Calculations on SnC3 in No. 44 with GGA-PBEsol (remark: doubtful) yield a computed band gap of 0.0 eV.
Calculations on PbSiCSn in No. 160 with PET-MAD-S 1.6 (machine-learned potential) (remark: doubtful: it includes the strain energy of another functional's geometry) yield an energy of formation of 0.2 eV per atom.
Calculations on Al6NbTi in No. 65 (-0.5% axial strain in the [100] direction) with GGA-PBEsol yield a volume of 16 Å³ per atom.
Calculations on NbScSr2O6 in No. 123 with mBJ yield a mean electron mass of 0.56 electron masses.
With HSE, we obtain for In3ScO6 in R3 (-2.25% biaxial strain in the (0001) plane) a computed smallest direct gap of 3.952 eV.
With GGA-PBEsol, we obtain for In4GeO8 in No. 12 a mean electron mass of 0.20 electron masses.
Calculations on GaAlP2 in P3m1 with MS2 yield a hole mass (harmonic mean over directions) of 0.346 m_e.
Calculations on titanium in No. 229 (at a pressure of 5 GPa) with GGA-PBE yield a density of states within about 0.2 eV of the Fermi level of 2.167 states/eV per atom and a mean Fermi velocity of 3.097 10⁵ m/s.
With PET-MAD-S 1.6 (machine-learned potential), we obtain for CsCl-type ruthenium aluminide (-1.6% axial strain in the [001] direction) a lowest optical phonon at the zone centre (negative if imaginary) of 321.7 cm⁻¹.
With mBJ, we obtain for In3PAs2 in I-4m2 a hole mass (harmonic mean over directions) of 0.136 m_e.
Calculations on Sn2Pb4C3Ge3 in P3m1 with rev-vdW-DF2 yield a volume of 24 Å³ per atom.
Calculations on a two-dimensional structure of Sn3SO6 with LDA yield an ionization potential of 5.8 eV.